DD-r²SCAN predicts that interstitial O in monoclinic ZrO2 (P21/c) (net spin 1 μB at charge -1 and 0 μB at charge -2) (remark: one charge is never the lowest (negative U); the host also self-traps holes; such values missed their lab check) has a free-to-bound emission linewidth at 0 K (hole capture in charge state -2) of 0.55 eV.
HISS predicts that Co<sub>Sn</sub> in cassiterite (SnO<sub>2</sub>) (total spin moment of 2 μB in the +1 charge state and 1 μB in the 0 charge state) (remark: the spin is unsure; a lower electronic state was found; such values missed their lab check) has an emission FWHM at 0 K for electron capture in charge state +1 of 0.52 eV.
DD-r²SCAN gives Al<sub>As</sub> in B3 AlAs (total spin moment of 3 μB in the +1 charge state and 2 μB in the 0 charge state) (remark: such values missed their lab check) a free-to-bound emission linewidth at 0 K (hole capture in charge state 0) of 0.20 eV.
DD-r²SCAN gives Zr on Al's site in alpha-Al2O3 (R-3c) (net spin 1 μB at charge 0 and 2 μB at charge -1) (remark: such values missed their lab check) a free-to-bound emission linewidth at 0 K (hole capture in charge state -1) of 0.71 eV.
HSE06 predicts that C on Si's site next to C on Si's site in diamond cubic Si (Fd-3m) (net spin 1 μB at charge -1 and 0 μB at charge -2) (remark: the pair isn't bound at some charges; such values missed their lab check) has a free-to-bound emission linewidth at 0 K (hole capture in charge state -2) of 0.13 eV.
HISS predicts that Cr on Si's site in Si2N2O (Cmc21) (net spin 2 μB at charge 0 and 3 μB at charge -1) (remark: such values missed their lab check) has an emission FWHM at 0 K for electron capture in charge state 0 of 0.65 eV and a free-to-bound emission linewidth at 0 K (hole capture in charge state -1) of 0.65 eV.
HISS predicts that the Mg<sub>Ga</sub>–Li<sub>Ga</sub> center in wurtzite GaN (P6<sub>3</sub>mc, no. 186) (total spin moment of 2 μB in the +1 charge state and 1 μB in the 0 charge state) (remark: the same atoms are lower as another defect; such values missed their lab check) has an emission FWHM at 0 K for electron capture in charge state +1 of 0.54 eV.
HSE06 predicts that Cr on Ti's site in anatase TiO2 (I41/amd) (net spin 1 μB at charge +1 and 2 μB at charge 0) (remark: such values missed their lab check) has an emission FWHM at 0 K for electron capture in charge state +1 of 0.57 eV.
HSE06 gives the Vac<sub>C</sub>–P<sub>Si</sub> center in 4H-SiC (carbon and silicon sites both quasi-cubic, net magnetic moments of 1 and 0 μB for charge states +2 and +1 respectively, charge state +1 in a metastable configuration) (remark: such values missed their lab check) an emission FWHM at 0 K for electron capture in charge state +2 of 0.38 eV and a free-to-bound emission linewidth at 0 K (hole capture in charge state +1) of 0.39 eV.
DD-r²SCAN gives the Vac<sub>In</sub>–Al<sub>Zn</sub> center in monoclinic InGaZnO<sub>4</sub> (P2/m, no. 10) (cations ordered, In site, first shell of 6 O with mean distance 2.19 Å, m<sub>tot</sub> = 1 μB at q = -1 and 0 μB at q = -2) (remark: such values missed their lab check) an emission FWHM at 0 K for electron capture in charge state -1 of 0.52 eV and a free-to-bound emission linewidth at 0 K (hole capture in charge state -2) of 0.48 eV.
HISS gives the Vac<sub>C</sub>–Al<sub>C</sub> center in cubic C (Fd-3m, no. 227) (total spin moment of 1 μB in the -2 charge state and 0 μB in the -3 charge state) (remark: an unsure charge correction; such values missed their lab check) an emission FWHM at 0 K for electron capture in charge state -2 of 0.35 eV and a free-to-bound emission linewidth at 0 K (hole capture in charge state -3) of 0.10 eV.
HISS predicts that the Vac<sub>O</sub>–C<sub>O</sub> center in monoclinic Ga<sub>2</sub>O<sub>3</sub> (4-fold Ga-coordinated O site (mean distance 2.01 Å) and 3-fold Ga-coordinated O site (mean distance 1.87 Å), total magnetic moment 1 μB for q = +3 and 0 μB for q = +2) (remark: one charge is never the lowest (negative U); the pair isn't bound at some charges; such values missed their lab check) has an emission FWHM at 0 K for electron capture in charge state +3 of 0.59 eV.
HSE06 predicts that F on O's site next to Sn on Si's site in alpha-quartz SiO2 (P3221) (net spin 1 μB at charge 0 and 0 μB at charge -1, in a metastable form at charge -1) (remark: it has rearranged away from the named sites; such values missed their lab check) has an emission FWHM at 0 K for electron capture in charge state 0 of 0.54 eV and a free-to-bound emission linewidth at 0 K (hole capture in charge state -1) of 0.55 eV.
HSE06 gives O<sub>i</sub> in o-HfO<sub>2</sub> (Pca2<sub>1</sub>, no. 29) (total spin moment of 1 μB in the -1 charge state and 0 μB in the -2 charge state) (remark: one charge is never the lowest (negative U); such values missed their lab check) an emission FWHM at 0 K for electron capture in charge state -1 of 0.64 eV.
HISS predicts that the H<sub>i</sub>–Vac<sub>O</sub> center in ordered Hf<sub>0.5</sub>Zr<sub>0.5</sub>O<sub>2</sub> (Pc, no. 7) (O site, 1 Hf + 2 Zr neighbours at a mean 2.11 Å, net moment 1 μB at charge -2 and 0 μB at charge -3) (remark: a lower electronic state was found; the host also self-traps holes; such values missed their lab check) has a free-to-bound emission linewidth at 0 K (hole capture in charge state -3) of 0.46 eV.
DD-r²SCAN gives Pb<sub>Mg</sub> in cubic MgO (Fm-3m, no. 225) (total spin moment of 0 μB in the +2 charge state and 1 μB in the +1 charge state) (remark: such values missed their lab check) an emission FWHM at 0 K for electron capture in charge state +2 of 0.89 eV and a free-to-bound emission linewidth at 0 K (hole capture in charge state +1) of 0.80 eV.
HISS gives W<sub>Al</sub> in 2H-AlN (total spin moment of 1 μB in the +2 charge state and 2 μB in the +1 charge state) (remark: such values missed their lab check) an emission FWHM at 0 K for electron capture in charge state +2 of 0.54 eV and a free-to-bound emission linewidth at 0 K (hole capture in charge state +1) of 0.53 eV.
HSE06 predicts that Re<sub>Cd</sub> in zinc-blende CdTe (F-43m, no. 216) (total spin moment of 1 μB in the +2 charge state and 0 μB in the +1 charge state) (remark: such values missed their lab check) has an emission FWHM at 0 K for electron capture in charge state +2 of 0.12 eV.
HISS predicts that As<sub>Ga</sub> in CuAu-I ordered In<sub>0.5</sub>Ga<sub>0.5</sub>As (P-4m2, no. 115) (total spin moment of 1 μB in the +1 charge state and 0 μB in the 0 charge state) (remark: such values missed their lab check) has a free-to-bound emission linewidth at 0 K (hole capture in charge state 0) of 0.11 eV.
DD-r²SCAN predicts that N on B's site in h-BN (P63/mmc) (net spin 1 μB at charge +1 and 0 μB at charge 0) (remark: such values missed their lab check) has a free-to-bound emission linewidth at 0 K (hole capture in charge state 0) of 0.68 eV.
HISS predicts that Bi<sub>Y</sub> in cubic Y<sub>2</sub>O<sub>3</sub> (Ia-3, no. 206) (Y site surrounded by 6 O atoms averaging 2.28 Å away, m<sub>tot</sub>(q = +2) = 0 μB, m<sub>tot</sub>(q = +1) = 1 μB) (remark: one charge is never the lowest (negative U); the host also self-traps holes; such values missed their lab check) has a free-to-bound emission linewidth at 0 K (hole capture in charge state +1) of 0.66 eV.
DD-r²SCAN gives Sb<sub>La</sub> in A-La<sub>2</sub>O<sub>3</sub> (total spin moment of 1 μB in the +1 charge state and 0 μB in the 0 charge state) (remark: one charge is never the lowest (negative U); the host also self-traps holes; such values missed their lab check) a free-to-bound emission linewidth at 0 K (hole capture in charge state 0) of 0.48 eV.
HSE06 predicts that Rh<sub>Ga</sub> in zinc-blende GaAs (total spin moment of 0 μB in the +2 charge state and 1 μB in the +1 charge state) (remark: one charge would lose its carrier to a band; such values missed their lab check) has an emission FWHM at 0 K for electron capture in charge state +2 of 0.12 eV.
HISS gives Re<sub>Mo</sub> in 2H-MoS<sub>2</sub> (total spin moment of 0 μB in the +1 charge state and 1 μB in the 0 charge state) (remark: such values missed their lab check) a free-to-bound emission linewidth at 0 K (hole capture in charge state 0) of 0.18 eV.
HISS gives Vac<sub>Si</sub> in tetragonal ZrSiO<sub>4</sub> (I4<sub>1</sub>/amd, no. 141) (total spin moment of 0 μB in the -2 charge state and 1 μB in the -3 charge state, with a metastable structure in the -3 charge state) (remark: one charge is never the lowest (negative U); such values missed their lab check) a free-to-bound emission linewidth at 0 K (hole capture in charge state -3) of 0.55 eV.
HISS gives Ni<sub>Ti</sub> in antiferrodistortive SrTiO<sub>3</sub> (total spin moment of 1 μB in the -1 charge state and 2 μB in the -2 charge state) (remark: one charge is never the lowest (negative U); a lower electronic state was found; depends on the cell's size; may include a distortion of the host itself; such values missed their lab check) an emission FWHM at 0 K for electron capture in charge state -1 of 0.62 eV.
DD-r²SCAN gives the Vac<sub>In</sub>–N<sub>O</sub> center in c-In<sub>2</sub>O<sub>3</sub> (In site surrounded by 6 O atoms averaging 2.19 Å away, m<sub>tot</sub>(q = +2) = 0 μB, m<sub>tot</sub>(q = +1) = 1 μB) (remark: it has rearranged away from the named sites; one charge is never the lowest (negative U); the host also self-traps holes; such values missed their lab check) a free-to-bound emission linewidth at 0 K (hole capture in charge state +1) of 0.58 eV.
DD-r²SCAN gives C on N's site next to a vacancy of N in β-Si3N4 (P63/m) (on the N site with 3 Si neighbours at a mean 1.73 Å and the N site with 3 Si neighbours at a mean 1.74 Å, net spin 0 μB at charge +2 and 1 μB at charge +1, in a metastable form at charge +1) (remark: one charge is never the lowest (negative U); such values missed their lab check) an emission FWHM at 0 K for electron capture in charge state +2 of 0.64 eV.
HISS gives the Vac<sub>Si</sub>–P<sub>Si</sub> center in zinc-blende Si<sub>0.5</sub>Ge<sub>0.5</sub> (F-43m, no. 216) (ordered-alloy cell, N↑ − N↓ equivalent to 1 μB with defect charge -2 and 0 μB with defect charge -3) (remark: the same atoms are lower as another defect; such values missed their lab check) a free-to-bound emission linewidth at 0 K (hole capture in charge state -3) of 0.10 eV.
HISS predicts that Sb on Ga's site in zinc-blende GaSb (F-43m) (net spin 0 μB at charge +2 and 1 μB at charge +1) (remark: such values missed their lab check) has an emission FWHM at 0 K for electron capture in charge state +2 of 0.09 eV and a free-to-bound emission linewidth at 0 K (hole capture in charge state +1) of 0.09 eV.